Computed values

Calculations on a surface Co atom (bonded to 9 Co, and to C and Co of the adsorbate; level with the adsorbate-free surface's top heavy atom; one of 3 alike) beside the adsorbed product of the step CCTBA → CO* + C11H10Co2O5* (CCTBA dissociates at its Co-C bond) on bare Co(0001) (coverage 1.19 per nm²) with r2SCAN ΔSCF on r2SCAN+rVV10 geometries (remark: its lab check passed, but had no case like this; the product may have lower forms; about the mean of a spin-split line) yield a XPS chemical shift of Co 2p3/2 from the substrate component of 0.00 eV, an initial-state contribution to the Co 2p3/2 core-level shift relative to the substrate peak of -0.04 eV and a relaxation contribution to the Co 2p3/2 chemical shift with respect to the substrate peak of 0.04 eV.
Calculations on a Co atom (bonded to 7 C, and to Ga of the surface) of intact adsorbed CoCp(CO)2 on clean GaN(10-10) (θ = 1.01 nm⁻²) with PBEsol ΔSCF on r2SCAN+rVV10 geometries (remark: not checked against measurements; less sure for a transition metal in a compound) yield a core-level Co 2p3/2 binding-energy shift relative to Co bonded to 7 C in gaseous CoCp(CO)2 of -1.02 eV.
Calculations on a surface Co atom (bonded to 7 Si, and to C of the adsorbate; 0.5 Å below the adsorbate-free surface's top heavy atom) beside intact adsorbed Co2(CO)8 on clean CoSi₂(111) surface with Si–Co–Si trilayer termination (θ = 0.91 nm⁻²) with r2SCAN ΔSCF on r2SCAN+rVV10 geometries (remark: its lab check passed, but had no case like this; at best metastable, as a reacted form is lower) yield a XPS chemical shift of Co 2p3/2 from the substrate component of 0.31 eV, an initial-state contribution to the Co 2p3/2 core-level shift relative to the substrate peak of 0.35 eV and a relaxation contribution to the Co 2p3/2 chemical shift with respect to the substrate peak of -0.04 eV.